Computed values

- fluorinated m-HfO2 (001) bearing 7.6 bridge-bonded F per nm², recoil ejection of O from the surface, cell 1.06 nm², 0 K, O lying 0.21 Å below the highest atom (2 O-Hf bonds to the surface) recoiling with 13.11 eV at 25° from the outward normal, azimuth random and open, single trajectory: r2SCAN molecular dynamics maximum force opposing ejection of the O atom 6.40 eV/Å, vertical rise Δz of O at maximum force 0.88 angstrom, angle between the flight direction and the surface normal as the O comes clear 61 degrees, parallel kinetic energy E_∥ of O on clearing the surface 2.15 eV, E_kin of the slab at the instant the ejected O clears the surface 0.40 eV, greatest atomic displacement in the substrate at the instant the recoiling O escapes 0.23 angstrom
- bare amorphous Al2O3, recoil ejection of O from the surface, kick along the outward normal to the O atom, which has 2 O-Al bonds to the surface and is outermost, 1.11 nm² cell at 0 K, one trajectory after a recoil of 11.21 eV: r2SCAN molecular dynamics (remark: a learned potential made the glass) maximum force opposing ejection of the O atom 6.04 eV/Å, vertical rise Δz of O at maximum force 0.98 angstrom, angle between the flight direction and the surface normal as the O comes clear 43 degrees, parallel kinetic energy E_∥ of O on clearing the surface 0.56 eV, E_kin of the slab at the instant the ejected O clears the surface 0.68 eV, greatest atomic displacement in the substrate at the instant the recoiling O escapes 0.85 angstrom